Simulation summary

Task: estimate the PW91 result for HfZrSi2S2 (Imma, No. 74) (remark: doubtful: it includes the strain energy of another functional's geometry).
Answer: energy of mixing from ZrSiS and HfSiS in the P4/nmm structure -0.113 meV/atom

Task: estimate the RPBE result for Hf3ZrSi4S4 (I4mm).
Answer: energy of mixing from ZrSiS and HfSiS in the P4/nmm structure -0.116 meV/atom